DFT results

When CaAgBi (P6$_3$mc, hexagonal) is calculated with r2SCAN, the cell volume per atom is 26.6 Å³/atom.

When NiV$_5$N$_4$ (P$\bar{6}$m2, hexagonal) is calculated with PBE, the cell volume per atom is 9.4 Å³/atom.